First-principles data

## ordered ZnSn$_{0.5}$Si$_{0.5}$As$_2$ (space group I-4, no. 82)
r²SCANh results
E$_f$: -0.28 eV atom⁻¹

## NbMn2B4 (space group Immm)
r2SCAN results
net spin moment: 0.67 μB/atom

## Ti$_5$Al$_2$Sn (space group I4/mmm, no. 139)
r2SCAN results
V/N: 17.0 Å³ per atom

## ZnCrO4 (space group Cmcm)
r2SCAN results
r2SCAN Boltzmann-transport lattice thermal conductivity κ$_l$ along the best-conducting direction at 300 K: 6.01 W/(m·K)

## Gd$_2$Ni$_2$Cl (space group P6$_3$/mmc, no. 194), temperature: 300
Boltzmann equation in r²SCAN+rVV10 results
mean phonon Γ/ω (r2SCAN+vdW, 300 K): 3.9 %
wave-like tunneling fraction of the lattice thermal conductivity at 300 K from r2SCAN with van der Waals corrections: 5.89 %

## Re$_2$N (space group P6$_3$/mmc, no. 194)
r2SCAN results
rms Fermi velocity: 6.33 10⁵ m/s
intraband plasma frequency for a-axis polarisation: 5.69 eV
plasma frequency ω$_p$ along b: 5.69 eV
plasma energy along the c direction: 4.84 eV

## Cu$_3$SbTe$_4$ (space group I-42m, no. 121)
r²SCAN+rVV10 results
shear modulus μ: 21 GPa
elastic modulus: 56 GPa

## rhodium monoboride (space group P6$_3$/mmc, no. 194), (11-23) surface plane
r2SCAN results
surface energy: 2.15 J m-2

## NbNiGe$_2$ (space group P4/nmm, no. 129), (1 1 2) surface plane
r2SCAN results
work function φ: 4.67 eV

## Mg$_3$Fe$_4$V$_6$O$_{24}$ (space group P-1, no. 2)
r²SCAN+U results
mass per unit volume: 3.55 g/cm3
energy relative to the most stable decomposition products: 2 meV/atom

## Fe2Ir (space group I4/mmm)
r2SCAN results
net spin moment: 2.31 μB/atom

## CaCr4C4 (space group I4/m)
r2SCAN results
E$_f$: -0.07 eV atom⁻¹